Simulation summary

Crystal, System, Theory, Remark, Result
Co at the fcc Rh Σ5 (210)[001] symmetric tilt GB, "on the Rh site under the strongest compression, 1 solute/0.81 nm²", r2SCAN meta-GGA, this method missed its lab check, E_seg vs. substitutional solute in bulk Rh (E_seg < 0: segregation favored) -0.06 eV
fluorine at the coincidence interface of rhodium (111) with silicon-terminated 3C-SiC(111), "one solute atom per 0.75 nm², with SiC strained 0.7% and 0.7% to fit a 4:3 surface-cell match at 30° rotation", r2SCAN meta-GGA, "not checked against measurements; an idealized interface, with no sites tried inside the SiC", "solute binding energy at the most stable site relative to a substitutional site in bulk Rh, negative if bound -2.29 eV"
"Cu at the Rh/β-Si3N4 coincidence phase boundary, (111) plane of Rh against (0001) plane of β-Si3N4", "solute occupying an Rh site 3.3 Å from the interface plane, one per 1.56 nm², surface cells matched 25:3, rotated by 30°, Si3N4 strained 2% and 2%", r2SCAN meta-GGA, "not checked against measurements; an idealized interface, with no sites tried inside the Si3N4", E_seg vs. substitutional solute in bulk Rh (E_seg < 0: segregation favored) -0.24 eV
interfacial F in the Rh(111)/N-TiN(111) coincidence interface (N-terminated TiN), "solute replacing the most open Rh atom, one per 1.00 nm², 16:13 surface-cell coincidence, 13.9° rotation, strain on TiN -0.4% and -0.4%", r2SCAN meta-GGA, "not checked against measurements; an idealized interface, with no sites tried inside the TiN; a lower, rearranged form isn't counted", E_seg vs. substitutional solute in bulk Rh (E_seg < 0: segregation favored) -0.44 eV
sulfur at the coincidence-lattice interface of rhodium (111) with the tantalum-terminated (0001) face of WC-type TaN, "solute replacing the most open Rh atom, one per 1.00 nm², 16:13 surface-cell coincidence, 13.9° rotation, strain on TaN 1.5% and 1.5%", r2SCAN meta-GGA, "not checked against measurements; an idealized interface, with no sites tried inside the TaN", E_seg vs. substitutional solute in bulk Rh (E_seg < 0: segregation favored) -0.43 eV
Sn at the Rh(111)/α-quartz SiO2(0001) coincidence interface with O-terminated SiO2, "one solute atom per 0.81 nm², with SiO2 strained -1.5% and -1.5% to fit a 13:4 surface-cell match at 13.9° rotation", r2SCAN meta-GGA, "not checked against measurements; an idealized interface, with no sites tried inside the SiO2", "solute binding energy at the most stable site relative to a substitutional site in bulk Rh, negative if bound -0.92 eV"